Simulation summary

Task: estimate the r2SCAN result for Mg3Cd5S8 (R3m).
Answer: heat of formation -1.14 eV per atom

Q: What does PET-MAD-S 1.6+D3(BJ) (machine-learned potential) give for ordered In0.2Al0.8Sb0.8P0.2 (Cm)?
A: The cell volume per atom is 27.9 Å3/atom.

Q: What does PET-OMat-S (machine-learned potential) give for LaNiAl3 (I4mm)?
A: The frequency of the lowest Γ-point optical mode (negative values denote imaginary frequencies) is 98.64 cm-1.

Task: estimate the PET-MAD-S 1.6 (machine-learned potential) result for LiZrRhPb (F-43m).
Answer: isotropic shear modulus μ (Hill approximation) 38.51 GPa, E_Hill 103.7 GPa, elastic stiffness constant C11 146.4 GPa, elastic stiffness constant C12 95.12 GPa, elastic stiffness constant C44 50.57 GPa and ν (Hill average) 0.346

Q: What does LDA give for NbPt3 (Pm-3m) (biaxially strained by -0.5% in the (001) plane)?
A: The DOS near EF (about ±0.2 eV) is 1.363 states/eV per atom and the mean magnitude of the group velocity on the Fermi surface is 2.362 10⁵ m/s.

Q: What does HSE06 give for Cs2OsO2F4 (C2/m) (ε = +2.4% along [001], all other strain components zero)?
A: The calculated energy gap is 3.17 eV.

Q: What does PBEsol give for Li2MgSnSe4 (I-4)?
A: The heat of formation is -0.92 eV per atom.

Q: What does PBEsol give for Cd3AsClI2 (Pm)?
A: The cell volume per atom is 34.4 Å3/atom.